First-principles data

| Formula | Space group | System | Method | Remark | Result |
|---|---|---|---|---|---|
| Zn2SnSiO6 | R3 | (0001) biaxial strain, ε = -1.2% | PET-MAD-S 1.6 (machine-learned potential) | - | energy relative to the unstrained cell 4.308 meV/atom; mean in-plane stress, positive in tension -5.735 GPa |
| LiAgSe | P4/nmm | (001) biaxial strain, ε = -1% | MACE-MPA-0 (machine-learned potential) | - | energy relative to the unstrained cell 0.902 meV/atom; mean in-plane stress, positive in tension -0.794 GPa |
| Bi2Sb | C2/m | uniaxially strained by +2% along [001] | PBEsol | - | energy relative to the unstrained cell 0.499 meV/atom; uniaxial stress, positive in tension 0.152 GPa |
| CaWO4 | I41/a | (001) biaxial strain, ε = -3% | MACE-MPA-0 (machine-learned potential) | - | energy relative to the unstrained cell 13.45 meV/atom; mean in-plane stress, positive in tension -5.649 GPa |
| CuGaSi | P4/nmm | -1.5% biaxial strain in the (001) plane | LDA | doubtful | energy relative to the unstrained cell 2.063 meV/atom |
| ZrCl | - | sheet, +1.6% biaxial strain in its plane | LDA | - | energy relative to the unstrained cell 5.185 meV/atom; mean in-plane stress, positive in tension 2.066 N/m |
| TaNb3O8 | Cmmm | (001) biaxial strain, ε = -1% | SevenNet-l3i5 (machine-learned potential) | - | energy relative to the unstrained cell 2.272 meV/atom; mean in-plane stress, positive in tension -2.955 GPa |
| InGa3AlN5 | Cm | +3% uniaxial strain along [100] | GFN1-xTB (tight binding) | - | energy relative to the unstrained cell 5.280 meV/atom; uniaxial stress, positive in tension 4.145 GPa |
| ScAuSi | P-6m2 | (0001) biaxial strain, ε = -0.5% | PBEsol | - | energy relative to the unstrained cell 0.883 meV/atom; mean in-plane stress, positive in tension -1.597 GPa |
| Mg2CdZnO4 | P3m1 | -1% biaxial strain in the (11-20) plane | PET-OMat-S (machine-learned potential) | - | energy relative to the unstrained cell 1.364 meV/atom; mean in-plane stress, positive in tension -1.616 GPa |
| Ca2WMoO8 | C2 | uniaxially strained by -2.4% along [010] | PBE | - | energy relative to the unstrained cell 1.073 meV/atom; uniaxial stress, positive in tension -0.805 GPa |
| Ge2Ga2Te5 | P-3m1 | (0001) biaxial strain, ε = -2.4% | r²SCAN+rVV10 | doubtful | energy relative to the unstrained cell 10.25 meV/atom |
| Ge3Si11 | R3m | under uniaxial strain of +1% in the [0001] direction, other dimensions fixed | Tersoff (force field) | - | energy relative to the unstrained cell 1.157 meV/atom; uniaxial stress, positive in tension 1.795 GPa |
| Zr3N2O3 | Cmc21 | -2.25% biaxial strain in the (001) plane | r²SCAN | doubtful | energy relative to the unstrained cell 18.14 meV/atom |
| MgZnO2 | P3m1 | (11-20) biaxial strain, ε = -0.75% | PBEsol+D3 | - | energy relative to the unstrained cell 0.471 meV/atom; mean in-plane stress, positive in tension -1.006 GPa |
| scheelite-type CaMoO4 | - | (001) biaxial strain, ε = -1% | r²SCAN | - | energy relative to the unstrained cell 1.505 meV/atom; mean in-plane stress, positive in tension -1.899 GPa |
| Ag2BiO3 | Pc | +2.25% [100]/[010] shear strain | MACE-MPA-0 (machine-learned potential) | - | energy relative to the unstrained cell 0.356 meV/atom; shear stress 0.316 GPa |
| 3C-AlN | - | under uniaxial strain of +2% in the [001] direction, other dimensions fixed | MEAM (force field) | - | energy relative to the unstrained cell 3.658 meV/atom; uniaxial stress, positive in tension 5.566 GPa |
| Si3Ge5 | Pmm2 | (100) in-plane biaxial strain of +1.5%, no out-of-plane cell relaxation | Tersoff (force field) | - | energy relative to the unstrained cell 6.127 meV/atom; mean in-plane stress, positive in tension 2.926 GPa |
| GaAlN2 | Pm | (100) biaxial strain, ε = -1.5% | PET-OMat-S+D3(BJ) (machine-learned potential) | - | energy relative to the unstrained cell 7.567 meV/atom; mean in-plane stress, positive in tension -9.311 GPa |
| Ge3Si3N8 | Pm | -0.75% biaxial strain in the (100) plane | PET-OMat-S (machine-learned potential) | - | energy relative to the unstrained cell 1.553 meV/atom; mean in-plane stress, positive in tension -2.858 GPa |
| BeZnO2 | Pmn21 | (001) biaxial strain, ε = -3% | optB88-vdW | - | energy relative to the unstrained cell 12.18 meV/atom; mean in-plane stress, positive in tension -7.803 GPa |
| CsAuTe | Pmma | -1.2% biaxial strain in the (001) plane | PBEsol | - | energy relative to the unstrained cell 0.838 meV/atom; mean in-plane stress, positive in tension -0.288 GPa |
| HfZr2TiO8 | Pm | +1.2% biaxial strain in the (001) plane | PBEsol | - | energy relative to the unstrained cell 1.997 meV/atom; mean in-plane stress, positive in tension 2.640 GPa |
| In2CS | P3m1 | (0001) biaxial strain, ε = +2% | r²SCAN+D3(BJ) | - | energy relative to the unstrained cell 9.081 meV/atom; mean in-plane stress, positive in tension 3.421 GPa |
| LiBeP | P4/nmm | (001) biaxial strain, ε = +0.5% | r²SCAN | - | energy relative to the unstrained cell 0.358 meV/atom; mean in-plane stress, positive in tension 0.900 GPa |
| WMoS4 | - | 2D sheet, +1% in-plane biaxial strain | r²SCAN | - | energy relative to the unstrained cell 2.969 meV/atom; mean in-plane stress, positive in tension 1.765 N/m |
| low quartz (SiO2) | - | (0001) biaxial strain, ε = +1% | Vashishta (force field) | - | energy relative to the unstrained cell 0.584 meV/atom; mean in-plane stress, positive in tension 0.731 GPa |
| Sb2S3 | R-3m | (0001) in-plane biaxial strain of -1.5%, no out-of-plane cell relaxation | r²SCAN+D3(BJ) | doubtful: it includes the strain energy of another functional's geometry | energy relative to the unstrained cell 7.172 meV/atom |
| Rh5Ga2As | Pbam | +1.5% biaxial strain in the (100) plane, other dimensions held | PBEsol | doubtful | energy relative to the unstrained cell 8.928 meV/atom |
| Sn2SeS3 | - | 2D sheet, +3% in-plane biaxial strain | PBE | - | energy relative to the unstrained cell 17.37 meV/atom; mean in-plane stress, positive in tension 2.137 N/m |
| GaAlPSb | Pmm2 | (010) biaxial strain, ε = -2% | r²SCAN | - | energy relative to the unstrained cell 9.113 meV/atom; mean in-plane stress, positive in tension -3.033 GPa |